According to DFT (r2SCAN), a neutral Ba vacancy (V_Ba) in Ba1 Ga4 Zn3 (P4/mmm, tetragonal) (32-atom cell, from the pure elements) has a defect formation energy of 3.46 eV.

At the SCAN level, a neutral Cd vacancy (V_Cd) (next to 3 S and 1 Se) in Cd3 Mg3 S5 Se1 (Pm, monoclinic) (24-atom cell, from the pure elements) (remark: doubtful: it includes the strain energy of another functional's geometry) shows a defect formation energy of 4.23 eV.

At the rev-vdW-DF2 level, a neutral Pd antisite on the Pt site (Pd_Pt) in Pd3 Pt3 Rh1 (R-3, rhombohedral) (28-atom cell, from the pure elements) (remark: doubtful: it includes the strain energy of another functional's geometry) shows a defect formation energy of 0.05 eV.

According to PET-OMat-S (machine-learned potential), a neutral C vacancy (V_C) (next to 3 Nb and 3 Ta) in C3 Nb1 Ta2 Ti1 (R3m, rhombohedral) (28-atom cell, from the pure elements) has a defect formation energy of 1.53 eV.

According to PET-MAD-S 1.6 (machine-learned potential), a neutral Cd interstitial in CdZn2Se3 (I-4m2) (30-atom cell, from the pure elements) has a defect formation energy of 2.78 eV.

At the DFT (r2SCAN) level, a neutral Sb-on-Ni antisite in InNiSb (F-43m) (24-atom cell, from the pure elements) (remark: doubtful) shows a defect formation energy of 3.36 eV.

According to DFT (PBEsol), a neutral N vacancy (site 1 of 3) in Sc3In2Al3N8 (P2/m) (32-atom cell, from the pure elements) has a defect formation energy of 4.29 eV.

At the hybrid DFT (HSE06) level, a neutral Zn antisite on the La site (Zn_La) (3-fold site) in Ag1 Ir1 La2 Zn1 (P-1, triclinic) (30-atom cell, from the pure elements) (remark: doubtful: it includes the strain energy of another functional's geometry) shows a defect formation energy of 1.29 eV.

At the DFT (PBEsol) level, a neutral In vacancy (V_In) (site 3 of 7) in ordered In0.875Al0.125N (P3m1, trigonal) (48-atom cell, from the pure elements) shows a defect formation energy of 6.57 eV.

According to DFT-LDA, a neutral Pb interstitial in Mg4PbP2As2 (P4/mmm) (36-atom cell, from the pure elements) (remark: doubtful: it includes the strain energy of another functional's geometry) has a defect formation energy of 1.83 eV.

According to DFT-LDA, neutral O in an interstitial position (O_i) in Ca1 F6 Ga1 Li1 (P312, trigonal) (27-atom cell, from the pure elements) (remark: doubtful: it includes the strain energy of another functional's geometry) has a defect formation energy of 2.09 eV.

According to DFT (r2SCAN), a neutral Sn antisite on the Ru site (Sn_Ru) in La3 Ru2 Sn7 (P2/m, monoclinic) (24-atom cell, from the pure elements) (remark: doubtful: it includes the strain energy of another functional's geometry) has a defect formation energy of 2.03 eV.

According to DFT (r2SCAN), a neutral Bi antisite on the Te site (Bi_Te) (next to 2 Bi and 1 Sb) in a sheet of ordered BiSbS1.5Te1.5 (20-atom cell, from the pure elements) has a defect formation energy of 1.09 eV.

At the DFT (r2SCAN) level, a neutral Ti vacancy (V_Ti) (15-fold site) in Cu1 Sb2 Ti5 (C2/c, monoclinic) (32-atom cell, from the pure elements) shows a defect formation energy of 2.12 eV.

According to hybrid DFT (HSE06), a neutral B vacancy (V_B) in B1 Ca1 Ru2 Zn2 (P4/mmm, tetragonal) (24-atom cell, from the pure elements) (remark: doubtful: it includes the strain energy of another functional's geometry) has a defect formation energy of 2.84 eV.

According to MACE-MPA-0 (machine-learned potential), a neutral Pb vacancy (V_Pb) (site 1 of 2) in O6 Pb2 Sn1 Ti1 (R3, rhombohedral) (30-atom cell, from the pure elements) has a defect formation energy of 4.58 eV.

According to hybrid DFT (HSE06), a neutral Pd vacancy (9-fold site) in MgZrPd (P31m) (27-atom cell, from the pure elements) (remark: doubtful: it includes the strain energy of another functional's geometry) has a defect formation energy of 3.07 eV.

At the hybrid DFT (HSE06) level, a neutral native Sr interstitial (Sr_i) in Ca1 Sn1 Sr1 (P31m, trigonal) (27-atom cell, from the pure elements) (remark: doubtful: it includes the strain energy of another functional's geometry) shows a defect formation energy of 3.43 eV.

At the DFT (r2SCAN) level, a neutral Bi vacancy (V_Bi) in a sheet of Bi2 F12 Zn1 (30-atom cell, from the pure elements) (remark: doubtful: it includes the strain energy of another functional's geometry) shows a defect formation energy of 13.08 eV.

According to DFT (PBEsol), a neutral Te antisite on the Se site (Te_Se) in Ag1 Se1 Te1 Y1 (Cmm2, orthorhombic) (32-atom cell, from the pure elements) has a defect formation energy of 0.67 eV.

According to hybrid DFT (HSE06), a neutral Zr vacancy (V_Zr) in Mo1 Si6 Zr2 (C222, orthorhombic) (36-atom cell, from the pure elements) (remark: doubtful: it includes the strain energy of another functional's geometry) has a defect formation energy of 4.58 eV.

At the MACE-MPA-0 (machine-learned potential) level, a neutral Ca vacancy in Na3Ca3AlP4 (P63mc) (44-atom cell, from the pure elements) shows a defect formation energy of 3.10 eV.

According to DFT-LDA, a neutral Ag vacancy (next to 3 Ag, 1 Se and 3 Te) in Ag8SeTe3 (P1) (24-atom cell, from the pure elements) (remark: doubtful: it includes the strain energy of another functional's geometry) has a defect formation energy of 0.62 eV.

According to rVV10, a neutral Te antisite on the Se site (Te_Se) (site 6 of 7) in ordered W0.75Mo0.25Se1.75Te0.25 (Pm, monoclinic) (24-atom cell, from the pure elements) has a defect formation energy of 0.75 eV.

At the SevenNet-0 (machine-learned potential) level, a neutral Ni vacancy (V_Ni) (next to 4 Co, 4 Fe and 4 Ni) in Co2 Fe1 Ni4 Pt1 (Pmmm, orthorhombic) (32-atom cell, from the pure elements) shows a defect formation energy of 1.24 eV.

At the hybrid DFT (HSE06) level, a neutral Ge vacancy in Zr4NiGe (I422) (24-atom cell, from the pure elements) (remark: doubtful: it includes the strain energy of another functional's geometry) shows a defect formation energy of 3.70 eV.

At the DFT (r2SCAN) level, a neutral Zn vacancy (V_Zn) (site 1 of 2) in Ca5 Sb1 Zn2 (Fmmm, orthorhombic) (32-atom cell, from the pure elements) shows a defect formation energy of 0.84 eV.

At the hybrid DFT (HSE06) level, a neutral Mn-on-Zr antisite in ZrNbMn4 (F-43m) (24-atom cell, from the pure elements) (remark: doubtful: it includes the strain energy of another functional's geometry) shows a defect formation energy of 0.41 eV.

At the PET-OMat-S (machine-learned potential) level, a neutral Al vacancy (V_Al) (site 1 of 4) in Al4 Cu4 Mo3 (Cm, monoclinic) (33-atom cell, from the pure elements) shows a defect formation energy of 2.36 eV.

At the r2SCAN+SOC level, a neutral Hg antisite on the Zn site (Hg_Zn) (next to 3 S and 1 Se) in Hg1 S1 Se2 Zn2 (P3m1, trigonal) (24-atom cell, from the pure elements) shows a defect formation energy of 1.17 eV.

At the hybrid DFT (HSE06) level, a neutral Se vacancy (V_Se) (site 2 of 3) in Cd2 Hg1 Se3 (P21, monoclinic) (24-atom cell, from the pure elements) (remark: doubtful: it includes the strain energy of another functional's geometry) shows a defect formation energy of 1.97 eV.

At the MACE-MPA-0 (machine-learned potential) level, a neutral As antisite on the Nb site (As_Nb) (site 1 of 6) in ordered Ta0.25Nb0.75As0.25P0.75 (Cm, monoclinic) (32-atom cell, from the pure elements) shows a defect formation energy of 3.49 eV.